Al1 O3 Sb1 (space group R3m, #160) / HSE06 / magnetization M: 0.0 μB per atom
La2 N1 (space group R-3m, #166) / optB86b-vdW (remark: the magnetic order is undecided) / magnetization M: 0.1 μB per atom
Y3In2Ga3O12 garnet / r²SCAN / magnetization M: 0.0 μB per atom
Ca3 Mo2 O7 (space group Cc, #9) / r2SCAN+U+rVV10 / magnetization M: 0.0 μB per atom
antiperovskite Cr3GaN / PBEsol / magnetization M: 0.0 μB per atom
Ag1 Te5 (space group Cmcm, #63) / r2SCAN+rVV10 / magnetization M: 0.0 μB per atom
As1 Mn1 Rh1 (space group P-62m, #189) / r²SCAN / magnetization M: 0.0 μB per atom
tetragonal SnP / r2SCAN+rVV10 / magnetization M: 0.0 μB per atom